Calculated properties

At the DFT-PBEsol level, Li₂AlIrO₄ (P2/m) (-1% biaxial strain parallel to (100)) shows a calculated band gap of 1.30 eV.
According to TPSSh, SiGe₃O₈ (P2/m) has a calculated band gap of 3.68 eV.
According to DFT-r2SCAN, ScAgS₂ (P3̄m1) (in the unit cell of ScAgSe₂) has a calculated band gap of 1.70 eV.
At the WC level, GaAl₂BSb₄ (Pmm2) (remark: doubtful: the gap is so narrow that the bands may be crossed or inverted) shows a calculated band gap of 0.03 eV.